When La2NbO5 (I4/m) is calculated with r2SCAN, the bulk elastic modulus is 129 GPa.